DFT results

r2SCAN predicts that wurtzite AlN with In on 4.17% of the cation sites and La on 4.17% of the cation sites (stress-free, one quasi-random Al44In2La2N48 cell, single domain) (remark: not checked against measurements) has a piezoelectric stress constant e33 of 1.42 C/m², a piezoelectric stress constant e31 of -0.56 C/m², a piezoelectric stress constant e15 of -0.39 C/m² and an e31,f of -0.99 C/m².
r2SCAN+rVV10 predicts that polar orthorhombic (Pca21) ZrO2 with Al on 6.25% of the cation sites and compensating vacancies on 1.56% of the O sites, with the dopants filling adjacent cation planes in turn, normal to the polar phase's b axis (stress-free, Zr30Al2O63 cell, single domain, axis 1 the long one and 3 along the polarization as counted from fluorite) (remark: not checked against measurements) has a piezoelectric stress constant e33 of -1.83 C/m², a piezoelectric stress constant e31 of -1.78 C/m², a piezoelectric stress constant e32 of -1.89 C/m², a piezoelectric stress constant e15 of -0.22 C/m² and a piezoelectric stress constant e24 of 0.89 C/m².
PBEsol predicts that wurtzite GaN alloyed with Mg and Ti at 8.33% and 8.33% of the cation sites, respectively ((0001) film at -2% biaxial strain, one quasi-random Ga40Mg4Ti4N48 cell, single domain) (remark: not checked against measurements) has a piezoelectric stress constant e33 of 0.65 C/m², a piezoelectric stress constant e31 of -0.61 C/m², a piezoelectric stress constant e15 of -0.36 C/m² and an e31,f of -0.81 C/m².
PBEsol gives scandium-doped wurtzite AlN (25% of cation sites) ((0001) film at +2% biaxial strain, one quasi-random Al36Sc12N48 cell, single domain) (remark: not checked against measurements) a piezoelectric stress constant e33 of 3.10 C/m², a piezoelectric stress constant e31 of -0.71 C/m², a piezoelectric stress constant e15 of -0.15 C/m² and an e31,f of -2.97 C/m².